First-principles data

Q: What does GGA-PBEsol give for PrNi5 (P6/mmm) (+0.8% biaxial strain in the (0001) plane) (remark: doubtful)?
A: The spin polarisation near the Fermi level is 78.84 %, the largest spin moment on one atom is 1.711 μB and the energy relative to the unstrained cell is -43.93 meV/atom.

Task: estimate the vdW-DF2 result for FrCrF6 (R-3m) (spins ferromagnetic).
Answer: spin polarisation near the Fermi level 99.46 % and largest spin moment on one atom 0.976 μB